formula	space group	method	magnitude of m_s(Co) with SOC [μB]
monoclinic TlCoZrS3	P21/m, no. 11	r²SCAN	1.75